First-principles data

When Ag2CdCl4 (#12) is calculated with r2SCAN, the electron effective mass is 0.34 electron masses.
When KVSe2 (#194) is calculated with r2SCAN, the electron effective mass is 0.97 electron masses.
When C6H18Si2S (#15) is calculated with r2SCAN+D3(BJ), the electron effective mass is 0.53 electron masses.
When Hf3ZrS6Se2 (C2/m) is calculated with rev-vdW-DF2 (remark: doubtful), the electron effective mass is 0.58 electron masses.
When LaBi2O4Cl (P4/mmm) (+0.5% biaxial strain in the (001) plane) is calculated with r2SCAN, the electron effective mass is 0.30 electron masses.
We ran WC on tetragonal scheelite BiVO4 (#88) (-0.8% biaxial strain in the (001) plane) and found that its electron effective mass is 1.00 electron masses.
When ilmenite-type MgGeO3 (#148) is calculated with HSE06, the electron effective mass is 0.35 electron masses.
When PdSBr (#12) is calculated with r2SCAN+rVV10 (remark: doubtful), the electron effective mass is 0.63 electron masses.